DFT results

Compound & System & Functional & Remark & Ru 3d5/2 core-electron binding energy (CEBE) from E_F on a scale anchored to one measured line [eV] & Binding energy offset of the ruthenium 3d5/2 photoemission peak from the substrate's own peak [eV] \\
\hline
bare Ru(0001) slab & surface Ru atom (bonded to H and 9 Ru; level with the adsorbate-free surface's top heavy atom; one of 3 alike) beside reacted W(NtBu)2(NMe2)2 (split into C10H24N3W (on Ru) and C2H6N (on Ru)), areal coverage of 0.63 per square nanometer & RPBE ΔSCF on r2SCAN+rVV10 geometries & its lab check passed, but had no case like this; other products may be lower & 279.65 & -0.34 \\